At the DFT (PBEsol) level, HfNiCuIn (F-43m) (-2% biaxial strain in the (001) plane) shows a D(E) averaged from about 0.2 eV below to about 0.2 eV above EF of 0.421 states/eV per atom, a mean magnitude of the group velocity on the Fermi surface of 4.233 10⁵ m/s, an E_strained − E_unstrained of 5.077 meV atom⁻¹ and an average in-plane stress (tensile positive) of -2.907 GPa.
According to r2SCAN+rVV10, Pd3Sn (Pmmn, no. 59) has a D(E) averaged from about 0.2 eV below to about 0.2 eV above EF of 0.354 states/eV per atom.